With PBE, we obtain for ordered Si2.25Ge0.75N4 (space group P1) a G_VRH of 119.2 GPa, a modulus of elasticity (Hill average) of 299.4 GPa, a ν (Hill average) of 0.256, a polycrystalline longitudinal sound velocity of 9.939 km/s and an isotropic aggregate VS of 5.688 km/s.